We ran DFT-HSE06 on a configurationally random alloy of Sr2V0.467Co0.533O4 (I4/mmm) (remark: One of its two starts of the spins gave no result, and may have been far lower, so its energies are only upper limits) and found that its computed Eg is 1.26 eV.